B–O bond cleavage in B(OH)$_2$-OSi(OH)$_3$ (a borosilicate glass cluster model) by H$_3$PO$_4$ in aqueous solution, associative pathway, 3 additional explicit waters, etchant concentration 1 mol/L; ωB97M-V/SMD//B3LYP-D4 (remark: this method missed its lab check; the change with temperature is unreliable); Gibbs free energy of activation ΔG‡ at 80 °C for the greatest climb from the reactants or any previously reached minimum: 63.7 kJ/mol; log₁₀(k$_{TST}$/s⁻¹) per bond (80 °C, [etchant] = 1 M): 3.4; Gibbs free energy of activation ΔG‡ at 160 °C for the greatest climb from the reactants or any previously reached minimum: 81.3 kJ/mol; log₁₀(k$_{TST}$/s⁻¹) per bond (160 °C, [etchant] = 1 M): 3.2
reaction in which H$_2$O$_2$ oxidizes the Si-Si bond of the silicon model cluster Si(SiH$_3$)$_2$(OH)-SiH$_3$ in water, extra explicit H2O: 2, etchant: 1 mol/L, reaction type: multistep oxidation; ωB97M-V/SMD//B3LYP-D4 (remark: this method missed its lab check; the change with temperature is unreliable); Gibbs free energy of activation ΔG‡ at 80 °C for the greatest climb from the reactants or any previously reached minimum: 119.2 kJ/mol; log₁₀(k$_{TST}$/s⁻¹) per bond (80 °C, [etchant] = 1 M): -4.8
NH$_2$O⁻ attack on a Si(OSiH$_3$)(OH)$_2$-OSiH$_3$ cluster representing SiO$_2$ with Si–O bond rupture in aqueous medium, associative pathway, 3 additional explicit waters, etchant concentration 1 mol/L; ωB97M-V/SMD//B3LYP-D4 (remark: this method missed its lab check; the change with temperature is unreliable); Gibbs free energy of activation ΔG‡ at 80 °C for the greatest climb from the reactants or any previously reached minimum: 59.0 kJ/mol; log₁₀(k$_{TST}$/s⁻¹) per bond (80 °C, [etchant] = 1 M): 4.1
aqueous cleavage of the Si-O bond of SiF-O at a corner of the cage Si4O6, whose other corners bear H (a cluster model of SiO2) by acid hydrolysis with H3O⁺, associative pathway, 3 additional explicit waters, etchant concentration 1 mol/L; ωB97M-V/SMD//B3LYP-D4 (remark: this method missed its lab check; the change with temperature is unreliable; probably too high, as the hydronium must stay beside the bond); Gibbs free energy of activation ΔG‡ at 80 °C for the greatest climb from the reactants or any previously reached minimum: 75.0 kJ/mol; log₁₀(k$_{TST}$/s⁻¹) per bond (80 °C, [etchant] = 1 M): 1.8; Gibbs free energy of activation ΔG‡ at 160 °C for the greatest climb from the reactants or any previously reached minimum: 91.2 kJ/mol; log₁₀(k$_{TST}$/s⁻¹) per bond (160 °C, [etchant] = 1 M): 2.0
H$_3$PO$_4$-assisted hydrolysis of the Si–Si bond in the silicon cluster model Si(OH)$_3$-SiH$_3$ in aqueous solution, associative pathway, 3 additional explicit waters, etchant concentration 1 mol/L; ωB97M-V/SMD//B3LYP-D4 (remark: this method missed its lab check; the change with temperature is unreliable); Gibbs free energy of activation ΔG‡ at 80 °C for the greatest climb from the reactants or any previously reached minimum: 111.5 kJ/mol; log₁₀(k$_{TST}$/s⁻¹) per bond (80 °C, [etchant] = 1 M): -3.6; Gibbs free energy of activation ΔG‡ at 160 °C for the greatest climb from the reactants or any previously reached minimum: 127.3 kJ/mol; log₁₀(k$_{TST}$/s⁻¹) per bond (160 °C, [etchant] = 1 M): -2.4
reaction in which H$_2$SO$_4$ cleaves the Ti–N bond of Ti(OH)$_3$-NHTi(OH)$_3$, a model fragment of an oxidised titanium nitride surface, in an aqueous medium, 3 extra explicit H2O, [preassociated etchant] = 1 M, via initial coordination of the entering group to the metal; ωB97M-V/SMD//B3LYP-D4 (remark: this method missed its lab check; the change with temperature is unreliable; rough, as its top isn't a saddle; the metal has fewer neighbors than in many solids, so may react far more easily than its film; the metal may hold too few waters; ωB97M-V's barriers on metals are below measured ones; forms with a further bridge, which can be much lower, were left out); Gibbs free energy of activation ΔG‡ at 80 °C for the greatest climb from the reactants or any previously reached minimum: 39.7 kJ/mol; log10 of the per-bond transition state theory rate in s⁻¹ at 80 °C with 1 M preformed etchant complex: 7.0; Gibbs free energy of activation ΔG‡ at 160 °C for the greatest climb from the reactants or any previously reached minimum: 38.4 kJ/mol; log10 of the per-bond transition state theory rate in s⁻¹ at 160 °C with 1 M preformed etchant complex: 8.3
Ge-Ge bond cleavage by HCl in the germanium cluster model GeH$_2$(GeH$_3$)-GeH$_3$ in water, direct reaction with 1 M pre-associated etchant without forming an adduct, 3 extra explicit solvent waters; ωB97M-V/SMD//B3LYP-D4 (remark: this method missed its lab check; the change with temperature is unreliable; ωB97M-V's barriers for Ge and SiGe are far above those from measured etch rates); Gibbs free energy of activation ΔG‡ at 80 °C for the greatest climb from the reactants or any previously reached minimum: 149.8 kJ/mol; log10 of the per-bond transition state theory rate in s⁻¹ at 80 °C with 1 M preformed etchant complex: -9.3
aqueous oxidation of the Ge-Ge bond of Ge(GeH3)(SiH3)(OH)-GeH3 (a cluster model of SiGe) by HO2⁻, oxidation by a one-step mechanism, 1 mol dm⁻³ etchant, 3 explicit water molecules added; ωB97M-V/SMD//B3LYP-D4 (remark: this method missed its lab check; the change with temperature is unreliable; ωB97M-V's barriers for Ge and SiGe are far above those from measured etch rates); Gibbs free energy of activation ΔG‡ at 80 °C for the greatest climb from the reactants or any previously reached minimum: 92.4 kJ/mol; log₁₀(k$_{TST}$/s⁻¹) per bond (80 °C, [etchant] = 1 M): -0.8
wet-etch reaction in which aqueous OH⁻ breaks the Ge-Ge bond of germanium modeled as a Ge(GeH$_3$)F$_2$-GeH$_3$ cluster, associative pathway, 3 additional explicit waters, etchant concentration 1 mol/L; ωB97M-V/SMD//B3LYP-D4 (remark: this method missed its lab check; the change with temperature is unreliable; ωB97M-V's barriers for Ge and SiGe are far above those from measured etch rates); Gibbs free energy of activation ΔG‡ at 80 °C for the greatest climb from the reactants or any previously reached minimum: 105.2 kJ/mol; log₁₀(k$_{TST}$/s⁻¹) per bond (80 °C, [etchant] = 1 M): -2.7
aqueous cleavage of the Si-Si bond of SiH3-SiH3 (a cluster model of silicon) by water (helped by H3PO4), 3 extra explicit H2O, [etchant] = 1 M, direct route, no adduct; ωB97M-V/SMD//B3LYP-D4 (remark: this method missed its lab check; the change with temperature is unreliable); Gibbs free energy of activation ΔG‡ at 80 °C for the greatest climb from the reactants or any previously reached minimum: 153.3 kJ/mol; log₁₀(k$_{TST}$/s⁻¹) per bond (80 °C, [etchant] = 1 M): -9.8; Gibbs free energy of activation ΔG‡ at 160 °C for the greatest climb from the reactants or any previously reached minimum: 168.2 kJ/mol; log₁₀(k$_{TST}$/s⁻¹) per bond (160 °C, [etchant] = 1 M): -7.3
OH⁻ attack on a SiH$_2$F-GeH$_3$ cluster representing SiGe with Si–Ge bond rupture in aqueous medium, associative pathway, 3 additional explicit waters, etchant concentration 1 mol/L; ωB97M-V/SMD//B3LYP-D4 (remark: this method missed its lab check; the change with temperature is unreliable; rough, as its top isn't a saddle; ωB97M-V's barriers for Ge and SiGe are far above those from measured etch rates); Gibbs free energy of activation ΔG‡ at 80 °C for the greatest climb from the reactants or any previously reached minimum: 43.4 kJ/mol; log₁₀(k$_{TST}$/s⁻¹) per bond (80 °C, [etchant] = 1 M): 6.4
Si–N bond-breaking reaction between H$_3$PO$_4$ and Si(NHSiH$_3$)$_2$(NH$_2$)-NH$_2$ (silicon nitride in the cluster approximation) under aqueous conditions, associative pathway, 3 additional explicit waters, etchant concentration 1 mol/L; ωB97M-V/SMD//B3LYP-D4 (remark: this method missed its lab check; the change with temperature is unreliable; ωB97M-V's Si-N barriers are far below those from measured etch rates); Gibbs free energy of activation ΔG‡ at 80 °C for the greatest climb from the reactants or any previously reached minimum: 29.4 kJ/mol; log₁₀(k$_{TST}$/s⁻¹) per bond (80 °C, [etchant] = 1 M): 8.5; Gibbs free energy of activation ΔG‡ at 160 °C for the greatest climb from the reactants or any previously reached minimum: 47.3 kJ/mol; log₁₀(k$_{TST}$/s⁻¹) per bond (160 °C, [etchant] = 1 M): 7.3
SiF$_3$–CH$_3$ + HF$_2$⁻(aq) (Si–C cleavage, low-k SiCOH cluster model), 1 further explicit water, etchant at 1 mol/L, associative path; ωB97M-V/SMD//B3LYP-D4 (remark: this method missed its lab check; the change with temperature is unreliable; B3LYP-D4 and ωB97M-V disagree, so the saddle may be misplaced; with so few waters the separated reactants lie too high, so the etchant seems too reactive); Gibbs free energy of activation ΔG‡ at 80 °C for the greatest climb from the reactants or any previously reached minimum: 131.0 kJ/mol; log₁₀(k$_{TST}$/s⁻¹) per bond (80 °C, [etchant] = 1 M): -6.5
the aqueous cleavage of the Si-F bond of Si(SiH3)3-F (a cluster model of silicon after a halogen's etch) by acid hydrolysis with H3O⁺, no further explicit waters, etchant at 1 mol/L, direct path with no adduct; ωB97M-V/SMD//B3LYP-D4 (remark: this method missed its lab check; the change with temperature is unreliable; with so few waters the separated reactants lie too high, so the etchant seems too reactive); Gibbs free energy of activation ΔG‡ at 80 °C for the greatest climb from the reactants or any previously reached minimum: 188.7 kJ/mol; log₁₀(k$_{TST}$/s⁻¹) per bond (80 °C, [etchant] = 1 M): -15.0; Gibbs free energy of activation ΔG‡ at 160 °C for the greatest climb from the reactants or any previously reached minimum: 197.9 kJ/mol; log₁₀(k$_{TST}$/s⁻¹) per bond (160 °C, [etchant] = 1 M): -10.9
the aqueous cleavage of the Si-Ge bond of Si(GeH3)2(OH)-GeH3 (a cluster model of SiGe) by OH⁻, 3 further explicit waters, etchant at 1 mol/L, associative path; ωB97M-V/SMD//B3LYP-D4 (remark: this method missed its lab check; the change with temperature is unreliable; ωB97M-V's barriers for Ge and SiGe are far above those from measured etch rates); Gibbs free energy of activation ΔG‡ at 80 °C for the greatest climb from the reactants or any previously reached minimum: 61.0 kJ/mol; log₁₀(k$_{TST}$/s⁻¹) per bond (80 °C, [etchant] = 1 M): 3.8
aqueous oxidation of the Si-As bond of SiH2(OH)-AsH2 (a cluster model of arsenic-doped silicon) by H2O2, extra explicit H2O: 3, etchant: 1 mol/L, reaction type: multistep oxidation; ωB97M-V/SMD//B3LYP-D4 (remark: this method missed its lab check; the change with temperature is unreliable); Gibbs free energy of activation ΔG‡ at 80 °C for the greatest climb from the reactants or any previously reached minimum: 115.3 kJ/mol; log₁₀(k$_{TST}$/s⁻¹) per bond (80 °C, [etchant] = 1 M): -4.2
aqueous etch step in which water breaks the Ge-O bond of Ge(OH)$_3$-OSi(OH)$_3$ (cluster model for SiGe oxide), microsolvated by 3 additional waters, in pure water, associative channel; ωB97M-V/SMD//B3LYP-D4 (remark: this method missed its lab check; the change with temperature is unreliable); Gibbs free energy of activation ΔG‡ at 80 °C for the greatest climb from the reactants or any previously reached minimum: 62.1 kJ/mol; common logarithm of the transition-state theory (TST) rate per bond per second in pure water at 80 °C: 3.7; Gibbs free energy of activation ΔG‡ at 160 °C for the greatest climb from the reactants or any previously reached minimum: 79.9 kJ/mol; common logarithm of the transition-state theory (TST) rate per bond per second in pure water at 160 °C: 3.3
the aqueous cleavage of the Si-Si bond of Si(OH)3-SiH3 (a cluster model of silicon) by water (helped by ethylenediamine), 3 further explicit waters, etchant at 1 mol/L, associative path; ωB97M-V/SMD//B3LYP-D4 (remark: this method missed its lab check; the change with temperature is unreliable); Gibbs free energy of activation ΔG‡ at 80 °C for the greatest climb from the reactants or any previously reached minimum: 60.6 kJ/mol; log₁₀(k$_{TST}$/s⁻¹) per bond (80 °C, [etchant] = 1 M): 3.9
cleavage of the Sn–O bond by aqueous F⁻ in the Sn(OH)$_2$F-OSn(OH)$_3$ cluster model of SnO$_2$, 1 M etchant, 3 more waters treated explicitly, bond from the metal to the incoming group forms first; ωB97M-V/SMD//B3LYP-D4 (remark: this method missed its lab check; the change with temperature is unreliable; the metal has fewer neighbors than in many solids, so may react far more easily than its film; the metal may hold too few waters; ωB97M-V's barriers on metals are below measured ones; forms with a further bridge, which can be much lower, were left out); Gibbs free energy of activation ΔG‡ at 80 °C for the greatest climb from the reactants or any previously reached minimum: 52.1 kJ/mol; log₁₀(k$_{TST}$/s⁻¹) per bond (80 °C, [etchant] = 1 M): 5.2
the aqueous cleavage of the Si-Si bond of SiH2(SiH3)-SiH3 (a cluster model of silicon) by HCl, 3 further explicit waters, etchant at 1 mol/L, its parts already together, direct path with no adduct; ωB97M-V/SMD//B3LYP-D4 (remark: this method missed its lab check; the change with temperature is unreliable); Gibbs free energy of activation ΔG‡ at 80 °C for the greatest climb from the reactants or any previously reached minimum: 133.2 kJ/mol; log10 of the per-bond transition state theory rate in s⁻¹ at 80 °C with 1 M preformed etchant complex: -6.8
Si–Si backbond rupture by F⁻ in an aqueous medium at a Si(100) site modeled as SiF$_2$-Si on an edge of a Si10 cage with H termination, associative pathway, 3 additional explicit waters, etchant concentration 1 mol/L; ωB97M-V/SMD//B3LYP-D4 (remark: this method missed its lab check; the change with temperature is unreliable); Gibbs free energy of activation ΔG‡ at 80 °C for the greatest climb from the reactants or any previously reached minimum: 43.2 kJ/mol; log₁₀(k$_{TST}$/s⁻¹) per bond (80 °C, [etchant] = 1 M): 6.5
the aqueous cleavage of the Si-O bond of Si(OH)3-OHf(OH)3 (a cluster model of a silicate of Hf) by F⁻, 3 further explicit waters, etchant at 1 mol/L, associative path; ωB97M-V/SMD//B3LYP-D4 (remark: this method missed its lab check; the change with temperature is unreliable; the metal has fewer neighbors than in many solids, so may react far more easily than its film; the metal may hold too few waters; forms with a further bridge, which can be much lower, were left out); Gibbs free energy of activation ΔG‡ at 80 °C for the greatest climb from the reactants or any previously reached minimum: 63.6 kJ/mol; log₁₀(k$_{TST}$/s⁻¹) per bond (80 °C, [etchant] = 1 M): 3.5
cleavage of the Si-N bond in Si(NH$_2$)$_2$F-NHSiH$_3$ (a Si3N4 model cluster) by aqueous F⁻, no further explicit waters, etchant at 1 mol/L, associative path; ωB97M-V/SMD//B3LYP-D4 (remark: this method missed its lab check; the change with temperature is unreliable; with so few waters the separated reactants lie too high, so the etchant seems too reactive; ωB97M-V's Si-N barriers are far below those from measured etch rates); Gibbs free energy of activation ΔG‡ at 80 °C for the greatest climb from the reactants or any previously reached minimum: 126.3 kJ/mol; log₁₀(k$_{TST}$/s⁻¹) per bond (80 °C, [etchant] = 1 M): -5.8
the aqueous cleavage of the Ge-O bond of Ge(OH)3-OSiH3 (a cluster model of SiGe's oxide) by water (helped by NH3), 3 further explicit waters, etchant at 1 mol/L, associative path; ωB97M-V/SMD//B3LYP-D4 (remark: this method missed its lab check; the change with temperature is unreliable); Gibbs free energy of activation ΔG‡ at 80 °C for the greatest climb from the reactants or any previously reached minimum: 54.4 kJ/mol; log₁₀(k$_{TST}$/s⁻¹) per bond (80 °C, [etchant] = 1 M): 4.8